| Compound | Symmetry | Case | Method | Remark | Result | measured |
|---|---|---|---|---|---|---|
| ZrSnSe4 | P2/m | - | LDA | - | cell volume per atom 25 Å3/atom | - |
| rhombohedral Ge2SiN4 | R3m | neutral vacant Si site (4-fold site), simulation box of 28 atoms | PBE | doubtful: the moment doesn't fit the electron count, so bands are partly filled on this k-mesh | M_tot per cell 0.692 μB; largest on-site spin moment 0.177 μB | - |
| monoclinic Al8P7Sb | Cm | - | PBE | - | average bond length from Al to its 4 closest atoms 2.424 angstrom | - |
| CsSnICl2 | P4/mmm | - | r2SCAN | - | density ρ 3.800 g/cm^3; average nearest-neighbor distance 3.098 angstrom; unit-cell parameter a 5.597 angstrom; unit-cell parameter c 6.269 angstrom; average bond length from I to its 2 closest atoms 3.134 angstrom; average bond length from Cl to its 2 closest atoms 2.799 angstrom | - |
| tetragonal ZrHfN2 | P4/mmm | (110) face, film thickness 11.3 Å | r2SCAN | - | N(E) within ~0.2 eV of E_F 0.304 states/eV per atom | - |
| Hf3ZrO8 | Pmm2 | neutral Hf vacancy (site 1 of 2), 24-atom cell | rSCAN | - | calculated largest gap near E_F 2.966 eV; calculated energy gap between occupied and unoccupied states 0.352 eV | - |
| rutile vanadium dioxide | P42/mnm | (001) face, film thickness 4.2 Å | PBE | doubtful: it includes the strain energy of another functional's geometry | surface formation energy 1.4 J m⁻² | - |
| monoclinic silica | Cc | (010) face, film thickness 4.4 Å | PBE0@PBE | - | CBM depth below vacuum 2.0 eV | SiO2 (amorphous): electron affinity 0.9 eV (300 K, approximate) |
| titanium monosilicide | - | film with its surfaces parallel to the (001) planes, ≈10 Å thick, Si → Al substitution at the outermost Si sites | LDA | - | average nearest-neighbor distance 2.462 angstrom; thickness d from the bottommost to the topmost atom 9.554 angstrom; substituent–host nearest-neighbor distance in the film 2.480 angstrom | - |
| orthorhombic TiCo3Al2 | Pmma | - | MACE-MPA-0 (machine-learned potential) | - | B_0 184 GPa | - |
| hexagonal RhCo | P-6m2 | (11-20) face, film thickness 8.0 Å | PBEsol | - | N(E) within ~0.2 eV of E_F 1.474 states/eV per atom; spin polarisation of the electronic states near the Fermi level -31.18 %; largest on-site spin moment 2.062 μB | - |
| face-centered cubic magnesium | - | substitutional Li, substitution level 1/27 | PBEsol | - | N(E) within ~0.4 eV of E_F 0.476 states/eV per atom | - |
| monoclinic Ge3Sn5 | Cm | - | PW91 | - | N(E) within ~0.4 eV of E_F 0.152 states/eV per atom | - |
| BaSrTi2O6 | I4mm | - | CHGNet 0.3.0 (machine-learned potential) | - | cell volume per atom 13 Å3/atom | - |
| tetragonal lead titanate | P4mm | Bi on the Pb site, doped with 12.5% bismuth | PBEsol | - | unit-cell parameter a 3.895 angstrom; unit-cell parameter c 4.125 angstrom; average distance from the impurity site to the 8 nearest atoms 2.546 angstrom; atomic volume change ΔΩ/Ω_0 -0.565 % | - |
| rutile iridium oxide | - | - | r²SCAN+rVV10 | - | N(E) within ~0.2 eV of E_F 0.472 states/eV per atom | - |
| trigonal GaAl5N6 | P31m | - | PBE0@PBE | - | calculated band gap 5.6 eV | - |
| hexagonal LiCo6P4 | P-6m2 | - | r2SCAN | - | N(E) within ~0.4 eV of E_F 0.523 states/eV per atom | - |
| TaMoS2Se2 | P-6m2 | neutral Ta vacancy, under -3% of biaxial strain in the (0001) plane (on the ordered crystal's own axes), 24-atom cell, from the pure elements | r²SCAN+rVV10 | doubtful: it includes the strain energy of another functional's geometry | energy of formation 2.9 eV | - |
| HfSnO4 | Cmmm | - | LDA | - | cell volume per atom 12 Å3/atom | - |
| trigonal MnZnSe2 | P-3m1 | (10-10) face, film thickness 13.0 Å | LDA | - | magnetic moment 1.2 μB per atom | - |
| AgAl | P-6m2 | - | PBEsol | - | formation energy from the elements -0.1 eV atom⁻¹ | - |
| Ti | P6/mmm | (10-10) surface, 18.5 Å film | PBE | - | E_vac − E_F 3.5 eV | Ti (P63/mmc): work function 4.3 eV (typical literature value) |
| hexagonal-diamond germanium | - | (10-10) face, 6.9 Å thick hydrogen-passivated film | PBEsol | - | slab thickness between the outermost non-H nuclei 4.525 angstrom; shortest distance between non-H atoms 2.443 angstrom | - |
| cubic lithium antimonide | - | neutral vacant Sb site, simulation box of 32 atoms | PBE | - | mean radial displacement of the defect's first coordination shell (positive outward) -0.073 angstrom; displacement d_max of the most displaced host atom 0.173 angstrom | - |
| layered lithium cobalt oxide | R-3m | neutral Co antisite on the Li site, 28-atom supercell at +2% (0001) epitaxial strain | r2SCAN | - | M_tot per cell 30 μB; largest on-site spin moment 2.973 μB | - |
| trigonal NiCuAl3 | P3m1 | (11-20) face, film thickness 8.1 Å | PET-OMat-S (machine-learned potential) | - | surface formation energy 1.4 J m⁻² | - |
| hexagonal NbMoS4 | P-6m2 | neutral O in an interstitial position, 24-atom supercell at +3% (0001) epitaxial strain | LDA | - | N(E) within ~0.4 eV of E_F 0.304 states/eV per atom | - |
| NiAs-type chromium antimonide | - | (11-20) face, film thickness 6.0 Å | SevenNet-0 (machine-learned potential) | - | surface formation energy 1.0 J m⁻² | - |
| monoclinic In2GaAl3N6 | Cm | Ge on the Al site (site 1 of 3), substitution level 1/9 | PBE | - | unit-cell parameter a 12.19 angstrom; lattice constant b 3.278 angstrom; unit-cell parameter c 7.829 angstrom; average distance from the impurity site to the 4 nearest atoms 1.919 angstrom; atomic volume change ΔΩ/Ω_0 1.136 % | - |
| tetragonal TaNi2 | I4/mmm | (110) face, film thickness 6.7 Å | MACE-MPA-0 (machine-learned potential) | - | surface formation energy 2.0 J m⁻² | - |
| trigonal Mg2ZnO3 | P-3m1 | Na on the Mg site, substitution level 1/8 | LDA | doubtful | M_tot per cell 0.000 μB; largest on-site spin moment 0.000 μB | - |